Calculated properties

Crystal	Symmetry	Case	Functional	Remark	Result
reaction Ti(N(CH3)2)Cl* → Ti(N(CH3)2)* + Cl* on N/Ti-terminated TiN(100)	-	-	rev-vdW-DF2	this method missed its lab check	forward barrier Ea,fwd, referenced to the adsorbed reactant 1.60 eV
H_i in amorphous InGaZnO₄ with a low mass density of 4.75 g/cm³	-	average for O sites with 1 In, 1 Ga and 1 Zn nearest neighbors	r2SCAN	a learned potential made the glass; not checked against measurements	ΔE_site relative to the average oxygen site (charge +1) -0.03 eV
surface step Mo(OH)(ads) → Mo(ads) + OH(ads) on tetragonal-phase MoSi₂(112) with Si termination	-	-	harmonic transition-state theory on optB88-vdW//rev-vdW-DF2	the same calculation in rev-vdW-DF2 missed its lab check on barriers; the saddle is mainly another motion than the bond's breaking	log10 k_fwd (s⁻¹) at 200 °C -0.9; log10 k_fwd (s⁻¹) at 300 °C 1.4; log10 k_fwd (s⁻¹) at 400 °C 3.0; base-10 logarithm of the per-site reverse rate constant in s⁻¹ at 300 °C and unit coverages 3.5
alpha-As2Te3	C2/m	W on As's site, on the 4i site with 6 Te neighbours at a mean 2.87 Å	G0W0 from r2SCAN + r2SCAN+rVV10 relaxation energies	spin-orbit coupling matters here, and is left out; less sure for a partly filled d or f shell; a charge may not be stable; not converged with the cell's size; not checked against measurements	charge-state transition level (2+/3+) referenced to the VBM 0.23 eV